Computed values

Q: What does vdW-DF2 give for Au5Zn4Ge (gold zinc germanide) (space group P4/mmm)?
A: The DOS within ~0.4 eV of E_F is 0.262 states/eV per atom.

Task: estimate the DFT (PBEsol) result for K4Hf3TiS8 (space group R-3m).
Answer: formation enthalpy -1.5 eV/atom

Q: What does DFT (PBEsol) give for the (100) surface plane of MgSnFeF6 (magnesium tin iron fluoride) (space group C2) (5.3 Å film)?
A: The VBM depth below vacuum is 4.1 eV.

Task: estimate the MACE-MPA-0 (machine-learned potential) result for ordered Ba0.5Sr0.5FeRhP2 (space group C222).
Answer: incompressibility 83 GPa